DFT results

- C8H8N2OS in #2: HSE06 hybrid DFT computed least direct gap 3.73 eV, computed band gap with spin-orbit coupling 3.69 eV
- Co3SnO8 (cobalt tin oxide) in #186: HSE06 hybrid DFT computed least direct gap 2.57 eV, computed band gap with spin-orbit coupling 2.52 eV